Simulation summary

Formula  Case  Method  Remark  Initial-state O 1s core-level binding energy shift relative to the O average in the defect-free film [eV]  Defect-induced initial-state shift in the O 1s binding energy of the same atom [eV]
am-InGaZnO$_{4}$  O atom (bonded to 2 In and 1 Ga; 3.97 Å from the defect) at an O vacancy (charge 0; the missing O was bonded to 3 In and 1 Ga; nearest metals In at 1.9 Å, In at 2.0 Å, In at 2.5 Å, Ga at 2.5 Å and Ga at 2.9 Å)  r2SCAN  not checked against measurements; a learned potential made the glass; with the core hole its sign may differ  -0.50  -0.01